First-principles data

Q: What does r2SCAN on HSE06 geometries give for Ir on Si's site in α-quartz SiO2 [P3221] (charge +2, spin 1/2, about C2 symmetry, nucleus: O with 2 Si at 1.59 to 1.64 Å, 3.47 Å from the atom with the most spin, mean of 2 alike) (remark: in a test radical the isotropic part was over 25% off the all-electron value)?
A: The isotropic ¹⁷O hyperfine coupling a is -1.24 MHz and the axial ¹⁷O hyperfine coupling b (A∥ = a + 2b) is -1.12 MHz.